Computed values

Task: estimate the LAK on r2SCAN geometries result for an O atom (bonded to 1 In, 1 Ga and 1 Zn at 1.78 to 2.16 Å) in amorphous InGaZnO4 of low density (4.75 g/cm³) (defect-free, quenched sample 8) (remark: such values missed their lab check; a learned potential made the glass).
Answer: C_Q(¹⁷O) 4.37 MHz

Q: What does HSE06 on r2SCAN geometries give for an O atom (bonded to 1 In, 1 Ga and 1 Zn at 1.86 to 2.13 Å) in amorphous 1:1:2 indium-gallium-zinc oxide (defect-free, quenched sample 5) (remark: such values missed their lab check; a learned potential made the glass)?
A: The C_Q(¹⁷O) is 4.70 MHz.

Q: What does HSE06 on r2SCAN geometries give for an O atom (bonded to 3 In and 1 Ga; 2.38 Å from the defect) at interstitial H (charge -1; as H on metal; nearest metals In at 1.7 Å, In at 2.4 Å, In at 3.1 Å, Zn at 3.3 Å and Zn at 3.6 Å) in amorphous 4:2:3 indium-gallium-zinc oxide (remark: such values missed their lab check; a learned potential made the glass; usually not the lowest form at this charge)?
A: The C_Q(¹⁷O) is -3.26 MHz.

Task: estimate the HSE06 on r2SCAN geometries result for an O atom (bonded to 1 In, 1 Ga and 2 Zn; 3.53 Å from the defect) at interstitial H (charge -1; as a hydroxyl; nearest metals Zn at 2.5 Å, Zn at 2.6 Å, In at 2.6 Å, In at 2.8 Å and Ga at 2.8 Å) in amorphous 2:1:1 indium-gallium-zinc oxide (remark: such values missed their lab check; a learned potential made the glass; metals trap two of the electrons, and in HSE06 such forms are almost never as stable as charge +1; includes a lasting rearrangement of the glass).
Answer: C_Q(¹⁷O) 4.47 MHz